DFT results

We ran RPBE//rev-vdW-DF2 on additional I adatom on Ir(111) already carrying 4.8 I atoms/nm² (slab cell with a surface area of 1.03 nm²) (remark: the same calculation in rev-vdW-DF2 missed its lab check on clean surfaces) and found that its adsorption energy, with more negative values meaning stronger binding is -1.48 eV and its change in adsorption energy relative to the clean surface (positive = weaker binding) is 0.89 eV.